DFT results

BCl on Cu(111) was studied in rev-vdW-DF2, where its shortest bond from adsorbate B to surface Cu equals 2.03 Å and its B-Cl bond length within the adsorbate equals 1.72 Å.